DFT results

r²SCAN+rVV10 gives C28H14Cl2N4 (P-1) a mean electron mass of 1.10 electron masses. r²SCAN+rVV10 predicts that triclinic C₃₅H₂₄N₂O₁₄Rh₂ (P1̄) has a mean electron mass of 2.40 electron masses. r²SCAN gives tetragonal HfO₈Si₂Ti (I4̄m2) a mean electron mass of 5.00 electron masses. r²SCAN+rVV10 predicts that layered double perovskite CdCl₁₂Cs₄Sb₂ has a mean electron mass of 0.56 electron masses. r²SCAN predicts that monoclinic AgKS₃Zr (P2₁/m) has a mean electron mass of 1.00 electron masses. r²SCAN+rVV10 gives C42H30N2O2 (P-1) a mean electron mass of 4.60 electron masses. r²SCAN+rVV10 predicts that triclinic C₆H₂₀CuN₁₀ (P1̄) has a mean electron mass of 21.00 electron masses. r²SCAN+U predicts that rhombohedral Cu₂NbO₂₄P₆Ti₃ (R3) has a mean electron mass of 27.00 electron masses. r²SCAN+rVV10 gives monoclinic Cu₃F₁₂NpRb₂ (C2) a mean electron mass of 6.30 electron masses. r²SCAN+rVV10 gives rhombohedral Dy₃ErS₈Tl₄ (R3̄m) a mean electron mass of 0.98 electron masses. r²SCAN+U gives tetragonal CoGeO₄Zn (P4₁22) a mean electron mass of 0.30 electron masses. r²SCAN+rVV10 gives monoclinic Ac₂Rb₃S₆Sc (C2/m) a mean electron mass of 0.72 electron masses. r²SCAN+rVV10 predicts that SrY2S4 (Fd-3m) has a mean electron mass of 0.57 electron masses. r²SCAN predicts that rhombohedral Cs₂O₆SrTe₂ (R3̄m) has a mean electron mass of 1.90 electron masses. r²SCAN+U+rVV10 predicts that tetragonal Cs₂I₅Ti (I4mm) has a mean electron mass of 22.00 electron masses. r²SCAN predicts that tetragonal arsenic anhydride (P4₁2₁2) has a mean electron mass of 0.40 electron masses.